Calculations on the reaction iPr-dad* → CH3CH(CH3)NCHCH* + CH3CH(CH3)N* on Si-terminated NiSi2(111) (iPr-dad: 1,4-diisopropyl-1,4-diazabutadiene) with harmonic transition-state theory on r2SCAN+rVV10//rev-vdW-DF2 (remark: the same calculation in rev-vdW-DF2 missed its lab check on barriers) yield a log10 of the forward rate constant in s⁻¹ (200 °C) of -3.3, a log10 of the forward rate constant in s⁻¹ (300 °C) of -0.5, a log10 of the forward rate constant in s⁻¹ (400 °C) of 1.4, a log10 of the backward rate constant in s⁻¹ (300 °C, per site at unit coverages) of 3.7 and a log10 of the reaction probability per collision from the gas (300 °C) of 0.0.
With r2SCAN, we obtain for interstitial H in amorphous In-Zn oxide (In:Zn = 5:1) (charge -1, with H bonded to In at 1.94 Å, In at 1.99 Å, and 2.60 Å from the nearest O) (remark: a learned potential made the glass; this method's wavenumbers just missed their lab check) a highest harmonic wavenumber of H of 1288 cm-1 and a Bader charge of H of -0.48 e.
With r2SCAN+rVV10, we obtain for a free-standing (111) film of 5 cation layers cut from polar orthorhombic (Pca21) HfO2 (polar axis c, with 4 × (O replaced by NH) on each face per 45 Å² cell) (remark: not checked against measurements; sensitive to the arrangement of H; the k-mesh can miss a band edge) an electron affinity (from the bulk band edge, polarization's positive face) of -0.18 eV and an electron affinity (from the bulk band edge, polarization's negative face) of 1.44 eV.
With scalar-relativistic PBE0, we obtain for a single gas-phase pair of neutral In and Au atoms (different orbitals for different spins, lowest state found) (remark: unlike r2SCAN's) a net number of unpaired spins (0.6 Å apart) of 2.
Calculations on tricarbonyl(trimethylenemethane)ruthenium adsorbed on a full inhibitor layer of CF3COOH (bound by CF3COOH → C2O2F3* + ½ H2; 6.3 per nm²) on bare Ru(0001) slab (10 Pa gas pressure, 1.57 nm² cell) with transition-state theory on r2SCAN+rVV10 (remark: not checked against measurements; with estimated vibrations) yield a log10 of the equilibrium fractional coverage by the intact molecule, ignoring reactions (250 °C) of -11.0.
With scalar-relativistic r2SCAN, we obtain for a single gas-phase pair of neutral Cr and W atoms (lowest electronic state identified) an energy of the next electron configuration found above the lowest (0.3 Å apart) of 0.38 eV, an energy of the next electron configuration found above the lowest (0.35 Å apart) of 0.64 eV, an energy of the next electron configuration found above the lowest (0.4 Å apart) of 0.38 eV, an energy of the next electron configuration found above the lowest (0.45 Å apart) of 0.13 eV, an energy of the next electron configuration found above the lowest (0.5 Å apart) of 0.03 eV and an energy of the next electron configuration found above the lowest (0.6 Å apart) of 0.32 eV.
Calculations on a short-circuited Pd(001)/KNbO3(001)/Pd(001) capacitor with a tetragonal P4mm film (t_FE = 16 cation layers, NbO2 bottom termination, KO top termination, fcc Pd strained to the FE lattice, sharp interfaces, single domain, P↑ (spontaneously flipped from P↓)) with PBEsol on r2SCAN+rVV10 geometries (remark: the same calculation in HSE06 missed its lab check; carriers spilled into the film in r2SCAN+rVV10, so barriers and fields reflect a pinned band edge, not the interface) yield an electron barrier (interface that the polarization points away from) of -0.15 eV, an electron barrier (interface that the polarization points toward) of 0.30 eV, a hole barrier (interface that the polarization points away from) of 1.70 eV and a hole barrier (interface that the polarization points toward) of 1.25 eV.
Calculations on Ge-H hydrolysis of GeH(GeH3)2-H by H2O (Ge cluster model, aqueous) (no further explicit waters, etchant at 1 mol/L, direct path with no adduct) with DLPNO-CCSD(T)/CBS//B3LYP-D4 plus ωB97M-V/SMD solvation (remark: this method missed its lab check; ωB97M-V's barriers for Ge and SiGe are far above those from measured etch rates) yield a Gibbs energy barrier at 25 °C (largest rise from the reactants or any minimum reached first) of 229.9 kJ/mol and a log10 of the Eyring rate per bond in s⁻¹ (25 °C, in pure water) of -27.5.
With r2SCAN with HSE06 band edges, we obtain for the Al_i defect in zincblende GaAs (remark: a lower state may be missing; an unsure finite-size correction; such peaks were too low in GaN) an emission peak if radiative (electron capture at charge +3) of 0.89 eV.
With HSE06+rVV10 on r2SCAN+rVV10 geometries, we obtain for Ni on free-standing pristine 1L h-BN under +4% biaxial strain (tensile) (remark: the same calculation in r2SCAN+rVV10 missed its lab check) a binding energy (at its deepest site, against the free atom, positive if bound) of 0.45 eV and an energy relative to the free atom (at the transition state for passing through) of 3.34 eV.
Calculations on crystalline Al(acac)3 (4 formula units per primitive cell of the P21/c molecular crystal) with rev-vdW-DF2 yield a density of 1.357 g/cm³, a lattice constant along the unique axis of 7.391 Å and a lowest optical phonon wavenumber at Γ of 6 cm-1.
Calculations on single V atom on freestanding 1H-MoSe2 monolayer with an Se divacancy formed by removing the top and bottom Se atoms of one column with rev-vdW-DF2 on r2SCAN+rVV10 geometries (remark: not checked against measurements; leaving the opening costs more) yield a barrier to pass through the sheet from where it lands of 1.36 eV.